Na1 Ni2 S3 (#166) | r²SCAN, of the electrons alone, at long wavelengths | birefringence: 1.535
Ba2ZrO3F2 (I-4m2) | r²SCAN, of the electrons alone, at long wavelengths | birefringence: 0.089 | refractive index: 1.899
I1 O2 Ta1 (#63) | r²SCAN, of the electrons alone | birefringence: 0.203 | refractive index: 2.483
O1 S1 Si1 (#36) | r²SCAN, of the electrons alone | birefringence: 0.368 | refractive index: 1.852
P1 S1 Se2 Tl1 (#71) | r²SCAN, of the electrons alone | birefringence: 0.287 | refractive index: 2.643
Ca(SCN)2 (C2/c) | HSE06, of the electrons alone, at long wavelengths | birefringence: 0.319 | refractive index: 1.827
GaGe2P (R3m) | HSE06, of the electrons alone, at long wavelengths | birefringence: 0.028 | refractive index: 3.460
K5Ti3O6F5 (P21/m) | r²SCAN, of the electrons alone, at long wavelengths | birefringence: 0.173 | refractive index: 1.739